Within DFT (r2SCAN), Na5H7Se4O18 in P-1 is found to have a shear modulus G of 17.6 GPa, an E of 45.2 GPa, a negative ratio of transverse to axial strain of 0.28, a theoretical density of 3.02 g/cm3, a bulk modulus −V(∂P/∂V) of 34.5 GPa and an elastic anisotropy (universal index) of 0.39.
Within DFT (r2SCAN), MnBaGe in P4/nmm, no. 129 is found to have a shear modulus G of 23.4 GPa, an E of 55.9 GPa, a negative ratio of transverse to axial strain of 0.19, a theoretical density of 5.45 g/cm3, a bulk modulus −V(∂P/∂V) of 28.2 GPa and an elastic anisotropy (universal index) of 1.5.